{"formula": "CuScTe2", "sg": "I-42d", "xc": "DFT (r2SCAN)", "V/N [Å³ per atom]": 30.4}
{"formula": "SnCdSe2", "sg": "P6_3mc", "xc": "rev-vdW-DF2", "V/N [Å³ per atom]": 32.1}